Simulation summary

When a substitutional nitrogen impurity (N_O) in amorphous In-Ga-Zn-O of composition In:Ga:Zn = 5:1:6 (at an O site originally bonded to In at 2.03 Å, Zn at 2.05 Å, In at 2.09 Å, Zn at 2.44 Å) is calculated with r2SCAN meta-GGA (remark: a learned potential made the glass; not checked against measurements, and a related check on crystals missed; a single hole may be bound too weakly; one site in one model), the transition level below conduction band (+1/0) is 0.12 eV, the transition level below conduction band (0/-1) is 0.18 eV, the transition level above valence band (+1/0) is 1.00 eV and the transition level above valence band (0/-1) is 0.94 eV.

We ran r2SCAN meta-GGA on an interlayer of oxygen (3.3 atoms/nm²) sandwiched between the Al-terminated and Al₂-terminated (110) surfaces of θ-phase CuAl₂ (listed from the bottom up, close-packed rows parallel) (remark: an idealized interface) and found that its shortest O-Al distance is 1.88 Å and its shortest O-Cu distance is 3.07 Å.